DFT results

3C-SiC (space group F-43m), H on C's site, neutral, 1 unpaired electron, H relaxed off the site / HSE06 (partly with r2SCAN force constants) + T-matrix and Boltzmann transport (remark: the same calculation in r2SCAN missed its lab check; leaves out scattering by the defect's spin or reorientation; may not be converged in the phonon mesh; rough, as it's largely extrapolated to long waves; from a small supercell, whose images affect the defect strongly) / lattice thermal conductivity at 300 K (1e21 defects/cm³) 64.3 W/(m K)
GaInO4Zn (space group R3m), niobium substitutional on zinc (Nb_Zn), ordered cell, defect charge +3, defect density 1e20 cm⁻³, scattering by free carriers not included / r2SCAN + T-matrix and Boltzmann transport (remark: this method missed its lab check on dopants that give free carriers; the defect's scattering is probably a little low; the real, disordered material conducts heat much less well) / lattice thermal conductivity at 300 K (perpendicular to c) 19.4 W/(m K) / lattice thermal conductivity at 300 K (along c) 14.1 W/(m K)
3C-GaP, titanium substitutional on gallium (Ti_Ga), +1 charge state, 1 × 10²⁰ defects per cm³, excluding phonon scattering by free carriers / PBEsol (partly with r2SCAN force constants) + T-matrix and Boltzmann transport (remark: the same calculation in r2SCAN missed its lab check on dopants that give free carriers; from a small supercell, whose images affect the defect strongly) / lattice thermal conductivity at 300 K (with only the defect's mass change) 85.0 W/(m K)
wurtzite GaN, fluorine substitutional on nitrogen (F_N), charge state +2, free-carrier scattering neglected, directionally averaged / PBEsol (partly with r2SCAN force constants) + T-matrix and Boltzmann transport (remark: the same calculation in r2SCAN missed its lab check on dopants that give free carriers; the defect's scattering is probably a little low) / lattice thermal conductivity at 300 K (1e17 defects/cm³) 224 W/(m K) / lattice thermal conductivity at 300 K (1e18 defects/cm³) 220 W/(m K) / lattice thermal conductivity at 300 K (1e19 defects/cm³) 190 W/(m K) / lattice thermal conductivity at 300 K (1e20 defects/cm³) 113 W/(m K) / lattice thermal conductivity at 300 K (1e21 defects/cm³) 49.0 W/(m K)
diamond (C), substitutional palladium atom (Pd_C), charge state +1, 1 unpaired electron, free-carrier scattering neglected / HSE06 (partly with r2SCAN force constants) + T-matrix and Boltzmann transport (remark: the same calculation in r2SCAN missed its lab check on dopants that give free carriers; leaves out scattering by the defect's spin or reorientation; rough, as its spin state depends on the k-points) / lattice thermal conductivity at 300 K (1e17 defects/cm³) 2590 W/(m K) / lattice thermal conductivity at 300 K (1e18 defects/cm³) 2360 W/(m K) / lattice thermal conductivity at 300 K (1e19 defects/cm³) 1470 W/(m K) / lattice thermal conductivity at 300 K (1e20 defects/cm³) 436 W/(m K)
MgO (space group Fm-3m), nitrogen interstitial (N_i), -1 charge state, 1 × 10²⁰ defects per cm³, excluding phonon scattering by free carriers / r2SCAN + T-matrix and Boltzmann transport (remark: this method missed its lab check on dopants that give free carriers; the defect's scattering is probably a little low; rough, as an atom is too loosely held to be harmonic) / lattice thermal conductivity at 300 K (free paths limited by boundaries to 20 nm) 15.3 W/(m K) / lattice thermal conductivity at 300 K (free paths limited by boundaries to 100 nm) 22.9 W/(m K) / lattice thermal conductivity at 300 K (free paths limited by boundaries to 1000 nm) 28.9 W/(m K)
tetragonal rutile O2Sn, molybdenum substitutional on tin (Mo_Sn), +2 charge state, 1 × 10²⁰ defects per cm³, excluding phonon scattering by free carriers / HSE06 (partly with r2SCAN force constants) + T-matrix and Boltzmann transport (remark: the same calculation in r2SCAN missed its lab check on dopants that give free carriers; the defect's scattering is probably a little low; the change in the bonds probably reaches beyond the atoms calculated) / lattice thermal conductivity at 300 K (perpendicular to c) 28.6 W/(m K) / lattice thermal conductivity at 300 K (along c) 41.9 W/(m K)
zincite (OZn), sulfur substitutional on oxygen (S_O), neutral defects, 1 × 10²⁰ cm⁻³, directionally averaged / HSE06 (partly with r2SCAN force constants) + T-matrix and Boltzmann transport (remark: the same calculation in r2SCAN missed its lab check) / lattice thermal conductivity at 300 K (with only the defect's mass change) 53.6 W/(m K) / lattice thermal conductivity at 300 K (with only the defect's force-constant change) 46.2 W/(m K)
zinc-blende BP (space group F-43m), tantalum substitutional on boron (Ta_B), charge state 0, 2 unpaired spins, defect concentration 1e20 cm⁻³ / PBEsol (partly with r2SCAN force constants) + T-matrix and Boltzmann transport (remark: the same calculation in r2SCAN missed its lab check; leaves out scattering by the defect's spin or reorientation; from a small supercell, whose images affect the defect strongly) / lattice thermal conductivity at 300 K (with only the defect's mass change) 124 W/(m K) / lattice thermal conductivity at 300 K (with only the defect's force-constant change) 158 W/(m K)
α-Al2O3 (space group R-3c), magnesium substitutional on aluminum (Mg_Al), direction-averaged, q = -1, n_def = 1e20 cm⁻³, carrier-phonon scattering not included / r2SCAN + T-matrix and Boltzmann transport (remark: this method missed its lab check on dopants that give free carriers; the defect's scattering is probably a little low) / lattice thermal conductivity at 300 K (with only the defect's force-constant change) 37.9 W/(m K)
BN (space group F-43m), copper interstitial (Cu_i), +1 charge state, 1 × 10²⁰ defects per cm³, excluding phonon scattering by free carriers / HSE06 (partly with r2SCAN force constants) + T-matrix and Boltzmann transport (remark: the same calculation in r2SCAN missed its lab check on dopants that give free carriers; the defect's scattering is probably a little low; may not be converged in the phonon mesh; from a small supercell, whose images affect the defect strongly) / lattice thermal conductivity at 300 K (free paths limited by boundaries to 20 nm) 52.5 W/(m K) / lattice thermal conductivity at 300 K (free paths limited by boundaries to 100 nm) 115 W/(m K) / lattice thermal conductivity at 300 K (free paths limited by boundaries to 1000 nm) 178 W/(m K)
zinc-blende GeSi (space group F-43m), selenium substitutional on germanium (Se_Ge), ordered structure, charge state +1, 1 unpaired electron, free-carrier scattering neglected / r2SCAN + T-matrix and Boltzmann transport (remark: this method missed its lab check on dopants that give free carriers; leaves out scattering by the defect's spin or reorientation; the real, disordered material conducts heat much less well) / lattice thermal conductivity at 300 K (1e17 defects/cm³) 127 W/(m K) / lattice thermal conductivity at 300 K (1e18 defects/cm³) 118 W/(m K) / lattice thermal conductivity at 300 K (1e19 defects/cm³) 85.6 W/(m K) / lattice thermal conductivity at 300 K (1e20 defects/cm³) 39.2 W/(m K) / lattice thermal conductivity at 300 K (1e21 defects/cm³) 13.1 W/(m K)
zinc-blende AsGa, oxygen substitutional on arsenic (O_As), neutral charge state, spin S = 1/2, off-site relaxation of oxygen, concentration 1x10^20 cm^-3 / HSE06 (partly with r2SCAN force constants) + T-matrix and Boltzmann transport (remark: the same calculation in r2SCAN missed its lab check; leaves out scattering by the defect's spin or reorientation) / lattice thermal conductivity at 300 K (with only the defect's mass change) 39.5 W/(m K) / lattice thermal conductivity at 300 K (with only the defect's force-constant change) 20.9 W/(m K)
zinc-blende AsIn (space group F-43m), magnesium substitutional on indium (Mg_In), -1 charge state, 1 × 10²⁰ defects per cm³, excluding phonon scattering by free carriers / HSE06 (partly with r2SCAN force constants) + T-matrix and Boltzmann transport (remark: the same calculation in r2SCAN missed its lab check on dopants that give free carriers; the change in the bonds probably reaches beyond the atoms calculated) / lattice thermal conductivity at 300 K (with only the defect's mass change) 21.8 W/(m K)
rutile GeO2 (space group P4_2/mnm), arsenic substitutional on germanium (As_Ge), direction-averaged, q = +1, n_def = 1e20 cm⁻³, carrier-phonon scattering not included / PBEsol (partly with r2SCAN force constants) + T-matrix and Boltzmann transport (remark: the same calculation in r2SCAN missed its lab check on dopants that give free carriers; the defect's scattering is probably a little low; the change in the bonds probably reaches beyond the atoms calculated) / lattice thermal conductivity at 300 K (with only the defect's force-constant change) 43.3 W/(m K)
c-boron arsenide, Zn at the B position, -1 charge state, 1 × 10²⁰ defects per cm³, excluding phonon scattering by free carriers / PBEsol (partly with r2SCAN force constants) + T-matrix and Boltzmann transport (remark: the same calculation in r2SCAN missed its lab check on dopants that give free carriers) / lattice thermal conductivity at 300 K (free paths limited by boundaries to 20 nm) 18.1 W/(m K) / lattice thermal conductivity at 300 K (free paths limited by boundaries to 100 nm) 47.8 W/(m K) / lattice thermal conductivity at 300 K (free paths limited by boundaries to 1000 nm) 93.2 W/(m K)